Simulation summary

formula, space group, system, method, remark, result
AuAsSe, #11, P = 6 GPa, WC, doubtful, density of states within about 0.2 eV of the Fermi level 0.355 states/eV per atom
PdSe, R-3m, on the lattice of PtSe, r2SCAN+rVV10, -, density of states within about 0.2 eV of the Fermi level 0.534 states/eV per atom; mean Fermi velocity 6.539 10⁵ m/s; shear modulus (Hill average) 17.09 GPa; Young's modulus (Hill average) 46.64 GPa; elastic constant C11 103.7 GPa; elastic constant C12 69.07 GPa
NbO, #221, +2.25% [001]/[110] shear strain, PBEsol, -, density of states within about 0.2 eV of the Fermi level 0.380 states/eV per atom; energy relative to the unstrained cell 2.203 meV/atom; shear stress 2.614 GPa
PdCoNi2Ge2, #187, -, MS-B86bl, -, density of states within about 0.2 eV of the Fermi level 0.703 states/eV per atom
In4NSb3, R3m, -, GAM, -, density of states within about 0.2 eV of the Fermi level 0.185 states/eV per atom
CaZnIn, #12, -, LDA, -, density of states within about 0.2 eV of the Fermi level 0.392 states/eV per atom
LiNiI4, #10, -, r2SCAN+rVV10, -, density of states within about 0.2 eV of the Fermi level 0.646 states/eV per atom; spin polarisation near the Fermi level 40.71 %; largest spin moment on one atom 1.134 μB
CoSn, #221, in the unit cell of CoAl, r2SCAN-L, -, density of states within about 0.2 eV of the Fermi level 0.727 states/eV per atom; mean Fermi velocity 3.969 10⁵ m/s
CdLaAu2Zn2, #164, -, r2SCAN, -, density of states within about 0.2 eV of the Fermi level 0.503 states/eV per atom
Pd2BiTe, P-6m2, -1.2% uniaxial strain along [1-100], r2SCAN, -, "density of states within about 0.2 eV of the Fermi level 0.476 states/eV per atom; mean Fermi velocity 6.231 10⁵ m/s; energy relative to the unstrained cell 0.610 meV/atom; uniaxial stress, positive in tension -0.726 GPa"
Ti3FeAl4, P4/mmm, on the lattice of Mn3FeAl4, r2SCAN, -, density of states within about 0.2 eV of the Fermi level 0.718 states/eV per atom
PdCuAuIn, #47, -, MS2, -, density of states within about 0.2 eV of the Fermi level 0.381 states/eV per atom; mean Fermi velocity 7.453 10⁵ m/s
Ir4HgTl3, #123, -, PBEsol, doubtful, density of states within about 0.2 eV of the Fermi level 0.499 states/eV per atom
Nb8Re, #139, P = 4 GPa, optB88-vdW, -, density of states within about 0.2 eV of the Fermi level 1.097 states/eV per atom
CoRu2Ni, #123, -, BLYP+SOC, -, "density of states within about 0.2 eV of the Fermi level 1.340 states/eV per atom; largest spin moment on one atom 0.795 μB; largest orbital moment on one atom, in size 0.031 μB"
FeCo2Ga3, P4/mmm, +3% biaxial strain in the (001) plane, PBEsol, -, "density of states within about 0.2 eV of the Fermi level 0.726 states/eV per atom; spin polarisation near the Fermi level -26.44 %; largest spin moment on one atom 0.230 μB; mean in-plane stress, positive in tension 8.351 GPa"
YbPtAs, #189, P = 6 GPa, r2SCAN-L, -, density of states within about 0.2 eV of the Fermi level 0.361 states/eV per atom
Cs2RhCl5, #123, -, WC, -, density of states within about 0.2 eV of the Fermi level 1.036 states/eV per atom; largest spin moment on one atom 0.127 μB
W5Rh, #123, in the unit cell of Cr5Rh, PBEsol+SOC, -, density of states within about 0.2 eV of the Fermi level 0.744 states/eV per atom
ThPb, #166, -, WC, doubtful, density of states within about 0.2 eV of the Fermi level 0.876 states/eV per atom; mean Fermi velocity 4.806 10⁵ m/s
Cd3SnTe4, #221, +2.25% [110]/[001] shear strain, rSCAN, -, density of states within about 0.2 eV of the Fermi level 0.177 states/eV per atom; energy relative to the unstrained cell 0.967 meV/atom; shear stress 0.478 GPa
VFe3, #139, -, r2SCAN, doubtful, density of states within about 0.2 eV of the Fermi level 0.447 states/eV per atom; mean Fermi velocity 4.408 10⁵ m/s; spin polarisation near the Fermi level -40.44 %; largest spin moment on one atom 2.661 μB
MnGeO3, #155, -, PBEsol, not the ground state, density of states within about 0.2 eV of the Fermi level 0.143 states/eV per atom; spin polarisation near the Fermi level 87.39 %; shear modulus (Hill average) 64.39 GPa; Young's modulus (Hill average) 173.5 GPa; elastic constant C11 295.1 GPa; elastic constant C12 178.7 GPa
La4PTe2O, P2/m, -, r2SCAN, -, density of states within about 0.2 eV of the Fermi level 0.442 states/eV per atom; shear modulus (Hill average) 39.27 GPa; Young's modulus (Hill average) 99.47 GPa; Poisson's ratio (Hill average) 0.267; longitudinal speed of sound in a polycrystal 4.396 km/s; transverse speed of sound in a polycrystal 2.480 km/s
Mn6WFe, #38, -, PBEsol, doubtful, density of states within about 0.2 eV of the Fermi level 1.333 states/eV per atom; spin polarisation near the Fermi level 4.00 %; largest spin moment on one atom 2.071 μB
Pt5Ni4Ag, #123, -, r2SCAN+rVV10, -, density of states within about 0.2 eV of the Fermi level 0.846 states/eV per atom; spin polarisation near the Fermi level -55.36 %; largest spin moment on one atom 0.963 μB
Sc4SnBiTe2, #10, -, PBEsol, -, density of states within about 0.2 eV of the Fermi level 0.358 states/eV per atom
IrRuZnGa, #216, -2% isotropic strain within the (110) plane, PBEsol, -, "density of states within about 0.2 eV of the Fermi level 0.900 states/eV per atom; mean Fermi velocity 4.448 10⁵ m/s; energy relative to the unstrained cell 15.28 meV/atom; mean in-plane stress, positive in tension -9.328 GPa"
VSb2S6, #146, -, r2SCAN+rVV10, -, density of states within about 0.2 eV of the Fermi level 0.378 states/eV per atom
ZrCr3Al2C2, #156, -, PBEsol, -, density of states within about 0.2 eV of the Fermi level 0.658 states/eV per atom; shear modulus (Hill average) 120.9 GPa; Young's modulus (Hill average) 294.1 GPa; elastic constant C11 323.4 GPa; elastic constant C12 80.32 GPa; elastic constant C13 109.3 GPa
TaMoIr2Co4, #65, +1.5% uniaxial strain parallel to [001], v2-sregTM, -, density of states within about 0.2 eV of the Fermi level 0.570 states/eV per atom; spin polarisation near the Fermi level 1.70 %; largest spin moment on one atom 0.626 μB
CuIn5, #123, -4.5% isotropic strain within the (100) plane, PBEsol, -, "density of states within about 0.2 eV of the Fermi level 0.408 states/eV per atom; mean in-plane stress, positive in tension -2.763 GPa"